ScAl [Pm3̄m, no. 221], Al self-interstitial (Alᵢ) | r²SCAN (remark: this method missed its lab check on diffusion in compounds) | migration barrier 0.99 eV | activation energy of diffusion, formation plus migration (stoichiometric crystal at 300 °C) 4.28 eV | migration barrier counted from the lowest metastable state on its path 0.95 eV
clean C54 TiSi₂(001) surface, O atom (bonded to H and C, and to Ti of the surface) of intact adsorbed MeOH, adsorption density 0.64 nm⁻² | r2SCAN on r2SCAN+rVV10 geometries (remark: the thin slab distorts; the surface is metastable, as it has a lower form) | Bader charge of O (ground state) -1.25 e | Bader charge of O (with the core hole, counting its charge) -0.86 e | adsorbate's gain of Bader electrons with the core hole (which overstates the charge transfer) 0.51
diamond cubic Si [Fd3̄m, no. 227], C interstitial (Cᵢ), charge +1, spin 1/2, about C2v symmetry, nucleus: Si with 1 C at 1.77 Å and 2 Si at 2.29 Å, 1.77 Å from the atom with the most spin | HSE (remark: the isotropic part lacks core polarization) | isotropic ²⁹Si hyperfine coupling a 40.4 MHz | axial ²⁹Si hyperfine coupling b (A∥ = a + 2b) 0.21 MHz
transition structure for gas-phase silyl-group transfer between MoO₂Br₂ and Si₂H₆ to form MoO₂(SiH₃)Br and SiH₃Br, singlet PES | ωB97X-D3(BJ) | Mo-Br distance (breaking bond) 2.63 Å | Mo-Br Mayer bond order (breaking bond) 0.61 | Si-Si distance (breaking bond) 2.75 Å | Si-Si Mayer bond order (breaking bond) 0.29 | Mo-Si distance (forming bond) 2.53 Å | Mo-Si Mayer bond order (forming bond) 0.83
perovskite SrTiO₃/LaScO₃ (110) superlattice, 1:1 cation-layer sequence, relaxed to zero stress, P21, apc ≤ bpc | GGA-PBEsol (remark: not checked against measurements) | lattice constant a 3.961 Å | lattice constant b 3.964 Å | lattice constant c 3.966 Å | volume per formula unit 62.27 Å³ | mean bond angle at the anions that join octahedra 156.6 degrees | largest deviation of a cell angle from 90° 0.6 degrees
fourth transition state in the aqueous cleavage of the Si-N bond of Si(NH2)3-NHSiH3 (a cluster model of silicon nitride) by HF with H3O⁺, 3 further explicit waters, etchant at 1 mol/L, its parts already together, associative path; at this point: H transfer | ωB97M-V/SMD//B3LYP-D4 | Si-N Wiberg bond order (bond to the leaving group) 0.55 | intrinsic atomic orbital charge on the central Si 1.78 e | intrinsic atomic orbital charge on the leaving N -1.01 e
isolated neutral Cl–Ar diatomic system, lowest-energy state found, ratio of the interatomic potential to the unscreened nuclear repulsion | scalar-relativistic r2SCAN (remark: not checked against measurements) | screening function (1 Å apart) 0.0196 | screening function (1.1 Å apart) 0.0139 | screening function (1.2 Å apart) 0.0100 | screening function (1.3 Å apart) 0.00741 | screening function (1.4 Å apart) 0.00572 | screening function (1.5 Å apart) 0.00436
fully strained (unrelaxed in-plane) epitaxial Co layer on Mo(110) | rev-vdW-DF2 (remark: the same calculation in r2SCAN+rVV10 missed its lab check on wetting; a layer relaxed to another structure in this method) | energy per atom to bury the first monolayer under the substrate's top layer 0.39 eV
PH₃ adsorbed on silanol-terminated α-cristobalite SiO₂(101), 4.9 single (non-geminal) silanols per nm², adsorbed without dissociation, 0.61/nm² | RPA+rSE@PBEsol//r2SCAN+rVV10 (remark: not checked against measurements) | adsorption energy (negative if bound) -0.30 eV
In-doped tetragonal (P42/nmc) HfO₂ with In on 6.25% of cation sites and compensating vacancies on 1.56% of O sites, fully relaxed Hf₃₀In₂O₆₃ supercell, one special quasi-random structure | HSE06 on r2SCAN+rVV10 geometries (remark: not checked against measurements; the tetragonal cell is distorted, and is tetragonal only on average) | calculated band gap (counting any defect levels) 5.17 eV
gaseous SiCl2(SH)⁺, singlet, cation of: dichloro(sulfanyl)silicon | ωB97X-D3(BJ) | Hirshfeld charge on the Si atom 0.55 e | Hirshfeld charge on each Cl atom 0.10 e | Hirshfeld charge on the sulfanyl ligand 0.24 e
aqueous [Mn(NH₃)(H₂O)₅]³⁺ ion, octahedral coordination, spin multiplicity 5 | ωB97M-V/SMD//B3LYP-D4 with no outer waters | Wiberg bond order from Mn to ammonia 0.53 | lowest Wiberg bond order from Mn to water 0.23 | highest Wiberg bond order from Mn to water 0.34